Q: What does TM give for CuGeAsTe (space group R3m)?
A: The ΔH_f is 0.0 eV atom⁻¹.

Q: What does r²SCAN give for HfTa5C6 (space group P-3m1)?
A: The ΔH_f is -0.8 eV atom⁻¹.

Q: What does SCAN give for Co₂PdNi₃As₃ (space group Amm2, orthorhombic) (remark: doubtful: it includes the strain energy of another functional's geometry)?
A: The ΔH_f is -0.2 eV atom⁻¹.

Task: estimate the HSE result for Ti2CN (space group Pmmn) (remark: doubtful: it includes the strain energy of another functional's geometry).
Answer: ΔH_f -1.5 eV atom⁻¹

Q: What does GAM give for In₂Al₅Sb₇ (space group R3m, rhombohedral)?
A: The ΔH_f is 0.3 eV atom⁻¹.

Q: What does SG4 give for Ti3NbGa2N2 (space group P3m1)?
A: The ΔH_f is -1.2 eV atom⁻¹.

Q: What does vdW-DF3-opt1 give for SrLa₂Ga₃ (space group P4/mmm, tetragonal)?
A: The ΔH_f is -0.5 eV atom⁻¹.

Task: estimate the GGA-PBEsol result for Ru₂CuAg (space group Pmmm, orthorhombic).
Answer: ΔH_f 0.5 eV atom⁻¹